First-principles data

r2SCANh predicts that LiInW2O8 (No. 3) has a formation energy of -2.26 eV per atom.

DFT (r2SCAN) gives LaCoAlCmO6 (R3) an atomic volume of 10.8 Å³ per atom.

r2SCAN+U gives NbVOF5 (No. 107) a crystallographic density D_x of 3.33 g/cc and an energy above the convex hull of competing phases of -34 meV atom⁻¹.

DFT (r2SCAN) gives NiTa3S6 (No. 193) a maximum local magnetic moment of 1.20 μ_B, a magnetisation μ_0M of 0.11 T, a magnitude of the spin polarization at the Fermi level of 27 % and a magnetic energy difference ΔE = E_other − E_FM (lowest-energy other order) of 16 meV per magnetic atom.

DFT (r2SCAN) gives RbLiZrF6 (Immm) a theoretical minimum vertical gap between the valence and conduction bands of 7.02 eV.

DFT-PBE predicts that Tl3AlF6 (No. 87) has an atomic volume of 18.3 Å³ per atom.

r2SCANh gives CaZn2P2 (P-3m1) a theoretical minimum vertical gap between the valence and conduction bands of 1.96 eV, a crystallographic density D_x of 4.06 g/cc and an energy above the convex hull of competing phases of -109 meV atom⁻¹.

r2SCAN+U predicts that FeTiBr2F5 (No. 65) has a net spin moment of 0.56 μB/atom.